With r2SCAN+rVV10, we obtain for the etch step (*Si)Si(OH)3 + HCl(g) → *SiH + SiCl(OH)3(g) (HCl breaking the last Si-Si back bond) on Si(111):H (1 H per top Si) (supercell cross-section 1.15 nm²) a Si-Cl distance at the transition state (a bond that the reaction forms) of 2.89 Å, a Si-H distance at the transition state (a bond that the reaction forms) of 1.80 Å, a chlorine–hydrogen separation in the transition state for the bond that breaks of 1.76 angstrom, a scissile Si–Si bond length in the transition-state geometry of 2.62 angstrom and a ν_imag(TS) (lower bound) of 692 cm-1.

With r2SCAN+rVV10, we obtain for the etch step (*O)SiF3 + HCl(g) → *OH + SiClF3(g) (HCl breaking the last Si-O back bond; once the site has reacted with 2 HF) on OH-terminated a-SiO2, 4.1 OH/nm² (Si site with initial d(Si–F) = 1.56, 1.57, 1.57 Å and d(Si–O) = 1.60 Å, 1.45 nm² supercell) (remark: one patch of a glass that a learned potential made; one site of one small amorphous model; the surface is metastable, as it has a lower form) a r(Si-Cl) at the TS, bond formed of 2.59 angstrom, a r(O-H) at the TS, bond formed of 1.07 angstrom, an interatomic Cl-H distance in the activated complex (bond cleaved by the reaction) of 1.75 angstrom, an interatomic Si-O distance in the activated complex (bond cleaved by the reaction) of 1.72 angstrom and a lower bound on ν‡, the imaginary frequency at the saddle point of 211 cm-1.

With r2SCAN+rVV10, we obtain for the etch step (*N)3Si(NH2) + HCl(g) → (*N)3SiCl + NH3(g) (HCl replacing NH2) on amorphous Si3N4 functionalized with NH2 (4.3/nm²) and NH (4.3/nm²) (surface Si with pre-reaction bonds to N of 1.73, 1.73, 1.79 and 1.79 Å, of which the 1.73 Å one breaks, lateral cell area 1.16 nm²) (remark: one patch of a glass that a learned potential made; one site of one small amorphous model; the saddle covers only a later part of the step; the surface is metastable, as it has a lower form) a Si-Cl distance at the transition state (a bond that the reaction forms) of 2.14 Å, a N-H distance at the transition state (a bond that the reaction forms) of 1.01 Å, a chlorine–hydrogen separation in the transition state for the bond that breaks of 2.59 angstrom and a silicon–nitrogen separation in the transition state for the bond that breaks of 2.65 angstrom.